Simulation summary

## TiN(100)-supported Au_4 cluster (bare support), unreacted with the surface
r2SCAN+rVV10 results
remark: this method missed its lab check; a larger cell may hold a lower, longer shape
energy of the heaped or upright form less the flat-lying form: 1.01 eV

## Cu_3 cluster supported on a MoS2 monolayer, unreacted with the surface
rev-vdW-DF2 results
remark: the same calculation in r2SCAN+rVV10 missed its lab check
energy of the heaped or upright form less the flat-lying form: -0.19 eV

## Ru_n (n = 4) on an α-cristobalite SiO2(101) slab carrying 4.9 surface NH2 groups/nm², unreacted with the surface
rev-vdW-DF2 results
remark: the same calculation in r2SCAN+rVV10 missed its lab check; may include a change of the surface itself; the surface is metastable, as it has a lower form; the flat form isn't level
energy of the heaped or upright form less the flat-lying form: 0.08 eV

## Sb5 cluster adsorbed on clean alpha-Al2O3(0001), unreacted with the surface
r2SCAN+rVV10 results
remark: this method missed its lab check; the flat form isn't level
energy of the heaped or upright form less the flat-lying form: 0.16 eV

## a 4-atom Sn cluster on bare θ-TaN(0001), ending in Ta, unreacted with the surface
GGA-PBEsol results
remark: the same calculation in r2SCAN+rVV10 missed its lab check; a larger cell may hold a lower, longer shape
energy of the heaped or upright form less the flat-lying form: 1.55 eV